lanarkite-type dilead molybdate, +2% [010] uniaxial strain by r²SCAN -> hole conductivity effective mass (directional harmonic mean) 2.280 m₀, energy relative to the unstrained structure 1.124 meV per atom, axial stress under uniaxial loading (tensile positive) 1.184 GPa
Sn2Zn4SiGeN8 (space group P1), -3% (001) biaxial strain, out-of-plane dimension fixed by r²SCAN -> hole conductivity effective mass (directional harmonic mean) 0.540 m₀
Sc2YLaO6 (space group P-3m1), (10-10) in-plane biaxial strain of +1% by PBE -> hole conductivity effective mass (directional harmonic mean) 1.640 m₀, energy relative to the unstrained structure 1.653 meV per atom, ⟨σ_∥⟩ (tension positive) 2.039 GPa
NbHf2FeO8 (space group Cmm2) by PBEsol (remark: doubtful) -> hole conductivity effective mass (directional harmonic mean) 1.862 m₀
Cd2HgZnS4 (space group P3m1) by PBEsol -> hole conductivity effective mass (directional harmonic mean) 0.242 m₀
Al3SbAs2 (space group P3m1), -3% biaxial strain in the (0001) plane by PBE -> hole conductivity effective mass (directional harmonic mean) 0.231 m₀, energy relative to the unstrained structure 20.41 meV per atom, ⟨σ_∥⟩ (tension positive) -4.397 GPa
GeSi2N4 (space group Cc), -2% [001] uniaxial strain by PBEsol (remark: doubtful) -> hole conductivity effective mass (directional harmonic mean) 1.211 m₀
AlSc5N6 (space group C2/m) by r²SCAN -> hole conductivity effective mass (directional harmonic mean) 0.360 m₀
Mg4TeSe3 (space group R3m) by PBEsol -> hole conductivity effective mass (directional harmonic mean) 0.479 m₀
ZrHfS4 (space group P-3m1) by LDA (VWN) -> hole conductivity effective mass (directional harmonic mean) 0.598 m₀
Sn2CdMgO4 (space group Pm) by rev-vdW-DF2 -> hole conductivity effective mass (directional harmonic mean) 1.247 m₀
ZnSiO3 (space group R32), +1.5% uniaxial strain along [11-20] by PBEsol -> hole conductivity effective mass (directional harmonic mean) 1.253 m₀, energy relative to the unstrained structure 1.175 meV per atom, axial stress under uniaxial loading (tensile positive) 3.018 GPa
AlGaN2 (space group P3m1), +1.5% [0001] uniaxial strain, lateral dimensions fixed by PBE -> hole conductivity effective mass (directional harmonic mean) 0.682 m₀, energy relative to the unstrained structure 2.738 meV per atom, axial stress under uniaxial loading (tensile positive) 5.369 GPa
MgZnO2 (space group Cm), +1% biaxial strain in the (100) plane by PBEsol -> hole conductivity effective mass (directional harmonic mean) 0.991 m₀, energy relative to the unstrained structure 1.368 meV per atom, ⟨σ_∥⟩ (tension positive) 1.839 GPa
B2PN, 2D sheet, uniaxial ε = +0.8% along the shortest lattice translation by PBE -> hole conductivity effective mass (directional harmonic mean) 0.314 m₀, energy relative to the unstrained structure 1.054 meV per atom, in-plane uniaxial stress (+ tensile, − compressive) 1.290 N/m
lead metaniobate (space group R3), (0001) in-plane biaxial strain of +0.5% by GLLB-SC (remark: doubtful) -> hole conductivity effective mass (directional harmonic mean) 2.757 m₀
Al3Ga3In2N8 (space group Pm), (100) in-plane biaxial strain of -0.5% by LDA -> hole conductivity effective mass (directional harmonic mean) 0.557 m₀
BiNbLi2O6 (space group R3), (0001) in-plane biaxial strain of +3% by optB88-vdW (remark: doubtful) -> hole conductivity effective mass (directional harmonic mean) 3.096 m₀
LuBaNa3Se4 (space group P-43m) by PBEsol -> hole conductivity effective mass (directional harmonic mean) 1.171 m₀
TiSr2GeO6 (space group Fm-3m) by r²SCAN (remark: doubtful) -> hole conductivity effective mass (directional harmonic mean) 1.086 m₀
GaBP2 (space group P-6m2) by r2SCAN+rVV10 (remark: doubtful) -> hole conductivity effective mass (directional harmonic mean) 0.629 m₀
MoW3O12 (space group Cm), +2.4% [100] uniaxial strain by r²SCAN (remark: doubtful) -> hole conductivity effective mass (directional harmonic mean) 1.640 m₀
AlGaBP3 (space group C222_1), under +3% shear between [010] and [001] by PBEsol -> hole conductivity effective mass (directional harmonic mean) 0.340 m₀
TiO2-II (space group Pbcn) by GLLB-SC -> hole conductivity effective mass (directional harmonic mean) 1.690 m₀; vs experiment: TiO2 (anatase, I41/amd): hole mass 0.8 m_e